DFT results

unsupported (111) nanosheet comprising 5 cationic layers of orthorhombic Pca21-HfO2, bulk P ∥ c, 1×2 cell, 1 × [OH⁻(ads) on the +P face, H⁺(ads) on the −P face] per 90 Å² cell / r2SCAN+rVV10 (remark: not checked against measurements; sensitive to the arrangement of H) / vacuum-level shift on going from the negatively to the positively polarised face -0.91 eV / ionization energy shift with respect to the bare film (referenced to the bulk band edge, average of both faces) -0.33 eV
free-standing wurtzite (P6_3mc) GaN(0001) slab with 6 cation layers, 2×2 surface unit cell, area 35 Å², 3 Cl⁻ added to the positively charged face and an equal number of H⁺ to the negatively charged face / PBEsol on r2SCAN+rVV10 geometries (remark: not checked against measurements; sensitive to the arrangement of H) / vacuum-level shift on going from the negatively to the positively polarised face 3.58 eV
unsupported (111) nanosheet comprising 5 cationic layers of orthorhombic Pca21-ZrO2, polar axis [001], HCl-covered surfaces (1 HCl/46 Å² each) / r2SCAN on r2SCAN+rVV10 geometries (remark: not checked against measurements; it may have no barrier to the lower form; sensitive to the arrangement of H; only metastable) / vacuum-level shift on going from the negatively to the positively polarised face -2.52 eV
a free-standing (111) film of 5 cation layers cut from polar orthorhombic (Pca21) Hf0.5Zr0.5O2, polar axis c, Hf and Zr in alternate planes, in-plane lattice relaxed, with areas as cut, with 1 × (OH⁻ added on the positive face and H⁺ added on the negative face) per 45 Å² cell / PBEsol on r2SCAN+rVV10 geometries (remark: not checked against measurements; sensitive to the arrangement of H) / vacuum-level shift on going from the negatively to the positively polarised face 0.11 eV
free-standing wurtzite (P6_3mc) AlN(0001) slab with 7 cation layers, no adsorbates / LDA on r2SCAN+rVV10 geometries (remark: not checked against measurements; unsure, as the film's gap is nearly or fully closed in r2SCAN+rVV10; it may have no barrier to the lower form; only metastable) / vacuum-level shift on going from the negatively to the positively polarised face -2.41 eV
a free-standing (0001) film of 3 cation layers cut from wurtzite (P63mc) ZnO, 2×2 cell, with 2 × (F⁻ added on the positive face and H⁺ added on the negative face) per 36 Å² cell / PBEsol on r2SCAN+rVV10 geometries (remark: not checked against measurements; sensitive to the arrangement of H) / vacuum-level shift on going from the negatively to the positively polarised face 1.84 eV